DFT results

crystal; symmetry; case; theory; remark; result
bixbyite In2O3; Ia-3; interstitial N, net spin 2 μB at charge +1 and 1 μB at charge 0; HISS; this method missed its lab check; "transition level ε(+/0) measured from the VBM 2.72 eV; transition level ε(+/0) measured down from the CBM 0.83 eV"
monoclinic HfO2; P21/c; Cu–Lu defect pair (Cu_{i}–Lu_{Hf}), most stable configuration of each charge state; HSE06; not checked against measurements; "transition level ε(+/0) measured from the VBM 2.73 eV; pressure coefficient of ε(+1/0) − E_V -3 meV/GPa; pressure derivative of the (+1/0) level depth below the conduction-band minimum 3 meV/GPa"
luzonite AlGa3As4; P-43m; W at an interstitial site, alloy with an ordered atomic arrangement; r2SCAN with HSE06 band edges; "a lower state may be missing; spin-orbit coupling matters here, and is left out; less sure for a partly filled d or f shell"; "transition level ε(2+/+) measured from the VBM 0.41 eV; transition level ε(2+/+) measured down from the CBM 1.26 eV; transition level ε(+/0) measured from the VBM 0.88 eV; transition level ε(+/0) measured down from the CBM 0.79 eV"
alpha-quartz GeO2; P3121; Al-on-Ge substitution, net magnetization 2 μB (q = +1), 1 μB (q = 0), metastable geometry for q = +1; r2SCAN; "one charge would lose its carrier to a band; this method missed its lab check"; "transition level ε(+/0) measured from the VBM -0.09 eV; transition level ε(+/0) measured down from the CBM 4.31 eV"
zinc-blende CdTe; -; Mo at an interstitial site; HSE06; "a lower state may be missing; spin-orbit coupling matters here, and is left out; less sure for a partly filled d or f shell; a charge may not be stable; this method missed its lab check"; "transition level ε(3+/2+) measured from the VBM 0.06 eV; transition level ε(3+/2+) measured down from the CBM 1.51 eV"
wurtzite AlN; P63mc; Ge on Al's site next to Ge on Al's site, in its lowest form at each charge; DD-r2SCAN; "the pair may not be bound; not checked against measurements"; "transition level ε(2+/0) measured from the VBM 4.75 eV; pressure coefficient of ε(+2/0) − E_V 23 meV/GPa; pressure derivative of the (+2/0) level depth below the conduction-band minimum 21 meV/GPa"
4H-SiC; P63mc; vacancy of Si next to interstitial F, on the hexagonal site of Si, net spin 0 μB at charge +1 and 1 μB at charge 0; HISS; "the same atoms are lower as another defect; the spin is unsure; this method missed its lab check"; "transition level ε(+/0) measured from the VBM 0.37 eV; transition level ε(+/0) measured down from the CBM 3.31 eV"
low quartz (SiO2); -; H–Sn defect pair (H_{i}–Sn_{Si}), total spin moment of 0 μB in the +1 charge state and 1 μB in the 0 charge state; DD-r2SCAN; -; "transition level ε(+/0) measured from the VBM 5.98 eV; transition level ε(+/0) measured down from the CBM 4.60 eV"
ferroelectric Ta2Bi2SrO9; -; Pt at an interstitial site; r2SCAN with HSE06 band edges; "a lower state may be missing; spin-orbit coupling matters here, and is left out; less sure for a partly filled d or f shell; the host's gap is unsure"; "transition level ε(4+/2+) measured from the VBM 1.34 eV; transition level ε(4+/2+) measured down from the CBM 2.42 eV"
α-Al2O3; R-3c; C on Al's site next to Ge on Al's site, in its lowest form at each charge; DD-r2SCAN; not checked against measurements; "transition level ε(+/0) measured from the VBM 6.05 eV; pressure coefficient of ε(+1/0) − E_V 6 meV/GPa; pressure derivative of the (+1/0) level depth below the conduction-band minimum 44 meV/GPa"
Zr_W+V_Se defect complex in free-standing 2H-WSe2 single layer; -; -; dielectric-dependent range-separated hybrid r2SCAN; "a charge is only barely stable; such values missed their lab check"; "transition level ε(+/0) measured from the VBM 0.14 eV; transition level ε(+/0) measured down from the CBM 2.44 eV; (+1/0) charge transition level relative to the vacuum level -5.63 eV"
h-BN; P63/mmc; C on N's site, net spin 1 μB at charge 0 and 0 μB at charge -1; DD-r2SCAN; -; "transition level ε(0/-) measured from the VBM 3.11 eV; transition level ε(0/-) measured down from the CBM 3.63 eV"
Ti on W's site in free-standing monolayer WS2 (2H) under 2% biaxial tension; -; -; rev-vdW-DF2; such values missed their lab check; "transition level ε(-/2-) measured from the VBM 1.66 eV; transition level ε(-/2-) measured down from the CBM -0.21 eV; (-1/-2) charge transition level relative to the vacuum level -4.21 eV"
hexagonal La2O3; -; Zr–Y defect pair (Zr_{La}–Y_{La}), most stable configuration of each charge state; DD-r2SCAN; "its two charges lie on unlike sites or axes; not checked against measurements"; "transition level ε(+/-) measured from the VBM 5.29 eV; pressure coefficient of ε(+1/-1) − E_V 11 meV/GPa; pressure derivative of the (+1/-1) level depth below the conduction-band minimum -8 meV/GPa"
W substituting for Se in free-standing monolayer 2H-MoSe2; -; -; r2SCAN+rVV10; such values missed their lab check; "transition level ε(2+/+) measured from the VBM -0.41 eV; transition level ε(2+/+) measured down from the CBM 1.98 eV; (+2/+1) charge transition level relative to the vacuum level -5.99 eV; transition level ε(+/0) measured from the VBM 0.48 eV; transition level ε(+/0) measured down from the CBM 1.09 eV; (+1/0) charge transition level relative to the vacuum level -5.10 eV"
beta-YF3; -; C at an interstitial site; DD-RSH-CAM; "a lower state may be missing; the host's gap may be too wide; this method missed its lab check"; "transition level ε(4+/2+) measured from the VBM 5.77 eV; transition level ε(4+/2+) measured down from the CBM 7.75 eV"
Al7ScN8; Cm; Pd at an interstitial site, alloy with an ordered atomic arrangement; r2SCAN with HSE06 band edges; "a lower state may be missing; less sure for a partly filled d or f shell; an unsure finite-size correction; a charge may not be stable; the host's gap may be too narrow"; "transition level ε(3+/2+) measured from the VBM 0.58 eV; transition level ε(3+/2+) measured down from the CBM 4.76 eV"
molybdenite (MoS2); P63/mmc; H at an interstitial site, total spin moment of 1 μB in the 0 charge state and 0 μB in the -1 charge state; HISS; "one charge would lose its carrier to a band; this method missed its lab check"; "transition level ε(0/-) measured from the VBM 1.33 eV; transition level ε(0/-) measured down from the CBM -0.01 eV"
Al3InAs4; P-43m; Se-on-As substitution, alloy with an ordered atomic arrangement; HSE06 + a hydrogenic model with r2SCAN's band mass; this method missed its lab check; "transition level ε(+/0) measured from the VBM 2.10 eV; transition level ε(+/0) measured down from the CBM 0.06 eV"
beta-Ga2O3; C2/m; Ca on Ga's site, on the Ga site with 6 O neighbours at a mean 2.00 Å, net spin 2 μB at charge +1 and 1 μB at charge 0, in a metastable form at charge 0; HSE06; -; "transition level ε(+/0) measured from the VBM 0.48 eV; transition level ε(+/0) measured down from the CBM 3.73 eV"
wurtzite BeO; P63mc; W-on-Be substitution; r2SCAN with HSE06 band edges; "spin-orbit coupling matters here, and is left out; less sure for a partly filled d or f shell; the host's gap may be too narrow"; "transition level ε(+/0) measured from the VBM 5.78 eV; transition level ε(+/0) measured down from the CBM 3.79 eV; transition level ε(0/-) measured from the VBM 7.14 eV; transition level ε(0/-) measured down from the CBM 2.42 eV; transition level ε(-/2-) measured from the VBM 7.87 eV; transition level ε(-/2-) measured down from the CBM 1.70 eV"
alpha-GaN; -; vacancy–Mg defect pair (V_{Ga}–Mg_{Ga}), total spin moment of 1 μB in the +1 charge state and 0 μB in the 0 charge state; HISS; this method missed its lab check; "transition level ε(+/0) measured from the VBM 1.51 eV; transition level ε(+/0) measured down from the CBM 2.55 eV"
diamond cubic Si; Fd-3m; Zn–Sn defect pair (Zn_{Si}–Sn_{Si}), most stable configuration of each charge state; DD-r2SCAN; -; "transition level ε(-/2-) measured from the VBM 0.92 eV; pressure coefficient of ε(-1/-2) − E_V 0 meV/GPa; pressure derivative of the (-1/-2) level depth below the conduction-band minimum -17 meV/GPa"
GaAl3P4; P-43m; Be on Ga's site, an ordered alloy; DD-RSH-CAM + a hydrogenic model with r2SCAN's band mass; this method missed its lab check; "transition level ε(0/-) measured from the VBM 0.12 eV; transition level ε(0/-) measured down from the CBM 2.34 eV"
ZrHfO4; Pc; vacancy–Ga defect pair (V_{O}–Ga_{Hf}), 2Hf+1Zr-coordinated O site (mean 2.11 Å), net spin polarization 1 μB in the -2 charge state and 0 μB in the -3 charge state; HISS; "it has rearranged away from the named sites; this method missed its lab check"; "transition level ε(2-/3-) measured from the VBM 5.93 eV; transition level ε(2-/3-) measured down from the CBM 0.56 eV"
ZnMgSe2; P-4m2; Sn-on-Zn substitution, alloy with an ordered atomic arrangement; DD-RSH-CAM; -; "transition level ε(2+/+) measured from the VBM 1.83 eV; transition level ε(2+/+) measured down from the CBM 1.92 eV; transition level ε(+/0) measured from the VBM 2.13 eV; transition level ε(+/0) measured down from the CBM 1.62 eV"
zircon-type HfSiO4; -; Ta at an interstitial site; r2SCAN with HSE06 band edges; "a lower state may be missing; spin-orbit coupling matters here, and is left out; less sure for a partly filled d or f shell; an unsure finite-size correction; the host's gap may be too narrow"; "transition level ε(5+/4+) measured from the VBM 2.18 eV; transition level ε(5+/4+) measured down from the CBM 5.06 eV; transition level ε(4+/3+) measured from the VBM 2.89 eV; transition level ε(4+/3+) measured down from the CBM 4.35 eV; transition level ε(3+/2+) measured from the VBM 3.79 eV; transition level ε(3+/2+) measured down from the CBM 3.46 eV"
cristobalite-like GeSe2; I-42d; Ir-on-Ge substitution; r2SCAN+rVV10 with HSE06 band edges; "spin-orbit coupling matters here, and is left out; less sure for a partly filled d or f shell; a charge may not be stable"; "transition level ε(-/2-) measured from the VBM 1.83 eV; transition level ε(-/2-) measured down from the CBM 0.54 eV; transition level ε(2-/3-) measured from the VBM 1.98 eV; transition level ε(2-/3-) measured down from the CBM 0.40 eV"
zinc-blende InP; -; Sb-on-In substitution, most stable configuration of each charge state; HSE06; -; "transition level ε(2+/+) measured from the VBM 0.86 eV; pressure coefficient of ε(+2/+1) − E_V 16 meV/GPa; pressure derivative of the (+2/+1) level depth below the conduction-band minimum 72 meV/GPa"
Ga7AlAs8; F-43m; Sb on Al's site, an ordered alloy; DD-RSH-CAM; spin-orbit coupling matters here, and is left out; "transition level ε(2+/+) measured from the VBM 0.89 eV; transition level ε(2+/+) measured down from the CBM 0.82 eV; transition level ε(+/0) measured from the VBM 1.25 eV; transition level ε(+/0) measured down from the CBM 0.46 eV"
diamond-cubic Ge; Fd-3m; C–Bi defect pair (C_{Ge}–Bi_{Ge}), total spin moment of 0 μB in the +1 charge state and 1 μB in the 0 charge state; DD-r2SCAN; -; "transition level ε(+/0) measured from the VBM 0.34 eV; transition level ε(+/0) measured down from the CBM 0.36 eV"
Zn7MgSe8; F-43m; Si-on-Zn substitution, ordered-alloy host, Wyckoff position 24g, coordinated by 4 Se atoms (mean bond length 2.46 Å); DD-RSH-CAM; -; "transition level ε(2+/0) measured from the VBM 2.17 eV; transition level ε(2+/0) measured down from the CBM 1.03 eV"